DFT results

| Crystal | Symmetry | Method | Shear modulus (Hill average) [GPa] | Young's modulus (Hill average) [GPa] | Elastic constant C11 [GPa] | Elastic constant C12 [GPa] | Elastic constant C13 [GPa] | Elastic constant C33 [GPa] |
|---|---|---|---|---|---|---|---|---|
| Sr2La2CoTe2O12 | R-3 | MACE-MPA-0 (machine-learned potential) | 45.24 | 118.0 | 189.8 | 91.79 | 54.50 | 144.9 |